Calculated properties

Compound, Symmetry, System, Theory, Remark, Result
CaRuAs, "P4/nmm, #129", with the lattice vectors of BaRuAs, HSE06+D3(BJ), -, density of states within about 0.2 eV of the Fermi level 0.466 states/eV per atom; elastic constant C11 115.1 GPa; elastic constant C12 18.06 GPa; elastic constant C13 -10.61 GPa; elastic constant C33 -8.67 GPa; elastic constant C44 2.56 GPa
MnNiSn, P63/mmc, on the lattice of MnNiGe, r2SCAN-L, -, density of states within about 0.2 eV of the Fermi level 0.522 states/eV per atom; spin polarisation near the Fermi level -9.30 %; largest spin moment on one atom 2.685 μB
Co3Pd, "P63/mmc, #194", moments aligned ferromagnetically, DFT (PBEsol), -, density of states within about 0.2 eV of the Fermi level 0.625 states/eV per atom; spin polarisation near the Fermi level -53.66 %; largest spin moment on one atom 1.865 μB
SrCd4Ge3, "P4/mmm, #123", -, optB88-vdW, -, density of states within about 0.2 eV of the Fermi level 0.218 states/eV per atom
Zr6PtAl2, "P-62m, #189", -, LAK, -, density of states within about 0.2 eV of the Fermi level 0.921 states/eV per atom
FeZn2InN, "P4/mmm, #123", -, r2SCAN meta-GGA, not the ground state; doubtful: the cell isn't fully relaxed, density of states within about 0.2 eV of the Fermi level 0.522 states/eV per atom; spin polarisation near the Fermi level -25.42 %; largest spin moment on one atom 2.856 μB
NiCu3Ru5, "Imm2, #44", "under biaxial strain of +1% in the (001) plane, other dimensions fixed", r2SCAN meta-GGA, -, "density of states within about 0.2 eV of the Fermi level 0.958 states/eV per atom; energy relative to the unstrained cell 4.272 meV/atom; mean in-plane stress, positive in tension 5.487 GPa"
Au2GaSn2, "Cmc21, #36", "ε_[010] = +2.4%, uniaxial", DFT-LDA, -, density of states within about 0.2 eV of the Fermi level 0.258 states/eV per atom
BaLaTi2N5, "P4/mmm, #123", "ε_[001] = +1.5%, uniaxial", BEEF-vdW, -, "density of states within about 0.2 eV of the Fermi level 0.617 states/eV per atom; energy relative to the unstrained cell 1.659 meV/atom; uniaxial stress, positive in tension 2.632 GPa"
MgCo6GaC2, "Fm-3m, #225", (111)-layered antiferromagnetic order, DFT (PBEsol), doubtful, density of states within about 0.2 eV of the Fermi level 0.831 states/eV per atom; spin polarisation near the Fermi level -27.38 %
RuVMo2N2, "Amm2, #38", -, r2SCAN+SOC, -, density of states within about 0.2 eV of the Fermi level 0.855 states/eV per atom
Zr3AlP, "Cmcm, #63", -, SOGGA11, -, density of states within about 0.2 eV of the Fermi level 0.796 states/eV per atom